Computed values

According to HSE06, a neutral V<sub>Co</sub> center (site 4 of 4) in Fe<sub>8</sub>Co<sub>7</sub>Ni [No. 139] (32-atom simulation cell, with respect to the elemental phases) (remark: doubtful: it includes the strain energy of another functional's geometry) has a defect formation enthalpy ΔH<sub>f</sub> of 2.24 eV.
At the LDA level, a neutral As-on-P antisite (site 2 of 2) in Ga7P2As5 [Cm] (28-atom cell, from the pure elements) (remark: doubtful: it includes the strain energy of another functional's geometry) shows a defect formation enthalpy ΔH<sub>f</sub> of 0.08 eV.
At the r2SCAN+D4 level, a neutral O interstitial in CdZn7O8 [P3m1] (48-atom cell, from the pure elements) shows a defect formation enthalpy ΔH<sub>f</sub> of 1.39 eV.
At the MS-PBEl level, a neutral V<sub>Pt</sub> center (site 3 of 3) in RhPt<sub>5</sub>In<sub>2</sub> [No. 55] (32-atom simulation cell, with respect to the elemental phases) (remark: doubtful: it includes the strain energy of another functional's geometry) shows a defect formation enthalpy ΔH<sub>f</sub> of 1.47 eV.
At the HSE06 level, a neutral Te<sub>Cd</sub> center (site 2 of 4) in Cd<sub>4</sub>Zn<sub>3</sub>S<sub>5</sub>Te<sub>2</sub> [No. 160] (42-atom simulation cell, with respect to the elemental phases) (remark: doubtful: it includes the strain energy of another functional's geometry) shows a defect formation enthalpy ΔH<sub>f</sub> of 3.34 eV.
According to PET-MAD-S 1.6 (machine-learned potential), a neutral V<sub>Cr</sub> center in Nb<sub>3</sub>Cr [No. 225] (32-atom simulation cell, Nb-rich chemical potentials) has a defect formation enthalpy ΔH<sub>f</sub> of 2.71 eV.
According to r²SCAN, a neutral V<sub>Ga</sub> center (9-fold site) in Sr<sub>3</sub>Ga<sub>3</sub>Al<sub>2</sub> [No. 11] (32-atom simulation cell, with respect to the elemental phases) has a defect formation enthalpy ΔH<sub>f</sub> of 1.47 eV.
According to HSE06, a neutral V<sub>Se</sub> center in Y<sub>8</sub>SbTe<sub>4</sub>Se<sub>3</sub> [No. 166] (32-atom simulation cell, with respect to the elemental phases) (remark: doubtful: it includes the strain energy of another functional's geometry) has a defect formation enthalpy ΔH<sub>f</sub> of 4.63 eV.
At the vdW-DF level, a neutral V<sub>La</sub> center (site 1 of 3) in La<sub>3</sub>InO<sub>3</sub> [No. 12] (28-atom simulation cell, with respect to the elemental phases) (remark: doubtful: it includes the strain energy of another functional's geometry) shows a defect formation enthalpy ΔH<sub>f</sub> of 3.01 eV.
At the PBEsol level, a neutral V<sub>Ca</sub> center in CaRh<sub>2</sub>Ge<sub>2</sub> [No. 129] (30-atom simulation cell, with respect to the elemental phases) shows a defect formation enthalpy ΔH<sub>f</sub> of 3.44 eV.
At the r2SCAN+SOC level, a neutral V<sub>Pd</sub> center (5-fold site) in Ba<sub>2</sub>Pd<sub>3</sub>Ga<sub>4</sub>Sn [No. 21] (30-atom simulation cell, with respect to the elemental phases) (remark: doubtful: it includes the strain energy of another functional's geometry) shows a defect formation enthalpy ΔH<sub>f</sub> of 1.65 eV.
At the r²SCAN level, a neutral H<sub>i</sub> center in ScWF<sub>6</sub> [No. 225] (32-atom simulation cell, with respect to the elemental phases) shows a defect formation enthalpy ΔH<sub>f</sub> of 2.08 eV.
According to mBEEF, a neutral O vacancy (next to 2 B) in SrBPO5 [P3121] (24-atom cell, from the pure elements) (remark: doubtful: it includes the strain energy of another functional's geometry) has a defect formation enthalpy ΔH<sub>f</sub> of 6.63 eV.
According to r2SCAN+rVV10, a neutral Al<sub>Mn</sub> center in MnAu<sub>2</sub>Al [No. 194] (32-atom simulation cell, with respect to the elemental phases) has a defect formation enthalpy ΔH<sub>f</sub> of 0.23 eV.
At the r²SCAN level, a neutral V<sub>Ca</sub> center in Ca<sub>2</sub>Pd<sub>9</sub>Bi [No. 123] (24-atom simulation cell, with respect to the elemental phases) shows a defect formation enthalpy ΔH<sub>f</sub> of 3.96 eV.
According to PBEsol, a neutral Rh-on-Co antisite (site 1 of 2) in RhCo2Ni3Al6 [Amm2] (24-atom cell, from the pure elements) has a defect formation enthalpy ΔH<sub>f</sub> of -0.85 eV.
At the r²SCAN level, a neutral Te vacancy in YAsTe [P4/nmm] (48-atom cell, from the pure elements) shows a defect formation enthalpy ΔH<sub>f</sub> of 1.06 eV.
According to r²SCAN, a neutral Li<sub>Si</sub> center in LiScNiSi [No. 216] (32-atom simulation cell, with respect to the elemental phases) has a defect formation enthalpy ΔH<sub>f</sub> of 3.44 eV.
At the PET-MAD-S 1.6 (machine-learned potential) level, a neutral Pd vacancy in Ca2Pd2Cu4P5 [I4/mmm] (26-atom cell, from the pure elements) shows a defect formation enthalpy ΔH<sub>f</sub> of 0.89 eV.
At the PBEsol level, a neutral Nb-on-Pt antisite (site 4 of 4) in Zr2NbPt9 [P4/mmm] (24-atom cell, from the pure elements) shows a defect formation enthalpy ΔH<sub>f</sub> of 0.26 eV.
At the SevenNet-0 (machine-learned potential) level, a neutral Ru<sub>Ge</sub> center in Ru<sub>4</sub>Zn<sub>2</sub>GaGe [No. 123] (32-atom simulation cell, with respect to the elemental phases) shows a defect formation enthalpy ΔH<sub>f</sub> of 1.62 eV.
According to r²SCAN, a neutral V<sub>Mo</sub> center (site 1 of 2) in NbWMo<sub>2</sub>C<sub>2</sub> [No. 4] (24-atom simulation cell, with respect to the elemental phases) has a defect formation enthalpy ΔH<sub>f</sub> of 3.02 eV.
According to HSE06, a neutral Ga<sub>i</sub> center in La<sub>2</sub>Pd<sub>3</sub>Ga<sub>4</sub>Sn [No. 115] (30-atom simulation cell, with respect to the elemental phases) (remark: doubtful: it includes the strain energy of another functional's geometry) has a defect formation enthalpy ΔH<sub>f</sub> of 0.89 eV.
According to r2SCAN+SOC, a neutral v<sub>Mo</sub> center (next to 2 Mo and 6 V) in V<sub>3</sub>Mo<sub>5</sub> [No. 229] (32-atom simulation cell, Mo-rich chemical potentials) has a defect formation enthalpy ΔH<sub>f</sub> of 3.89 eV.
At the PET-OMat-S (machine-learned potential) level, a neutral V<sub>Co</sub> center in Rb<sub>2</sub>Co<sub>2</sub>NiS<sub>4</sub> [No. 69] (36-atom simulation cell, with respect to the elemental phases) shows a defect formation enthalpy ΔH<sub>f</sub> of 1.39 eV.
According to HSE06, a neutral V<sub>In</sub> center in Sr<sub>2</sub>InAs<sub>2</sub> [No. 9] (30-atom simulation cell, with respect to the elemental phases) (remark: doubtful: it includes the strain energy of another functional's geometry) has a defect formation enthalpy ΔH<sub>f</sub> of -0.52 eV.
At the PBEsol level, a neutral O interstitial in IrGaO4 [I41md] (24-atom cell, from the pure elements) shows a defect formation enthalpy ΔH<sub>f</sub> of 3.06 eV.
At the LDA level, a neutral O<sub>i</sub> center in BaSrNCl [No. 160] (28-atom simulation cell, with respect to the elemental phases) (remark: doubtful: it includes the strain energy of another functional's geometry) shows a defect formation enthalpy ΔH<sub>f</sub> of -3.39 eV.
According to PBEsol, a neutral P vacancy (site 6 of 6) in InGa4BP6 [P1] (24-atom cell, from the pure elements) has a defect formation enthalpy ΔH<sub>f</sub> of 1.32 eV.
According to r²SCAN, a neutral V<sub>Ru</sub> center in WRuGe<sub>2</sub> [No. 225] (32-atom simulation cell, with respect to the elemental phases) has a defect formation enthalpy ΔH<sub>f</sub> of 1.18 eV.
According to PBEsol, a neutral V<sub>Ge</sub> center in Ca<sub>2</sub>Ir<sub>2</sub>GeSi [No. 99] (24-atom simulation cell, with respect to the elemental phases) has a defect formation enthalpy ΔH<sub>f</sub> of 2.87 eV.
According to MACE-MPA-0 (machine-learned potential), a neutral S vacancy (site 4 of 8) in TaW2MoS8 [Cm] (24-atom cell, from the pure elements) (remark: doubtful: it includes the strain energy of another functional's geometry) has a defect formation enthalpy ΔH<sub>f</sub> of 2.62 eV.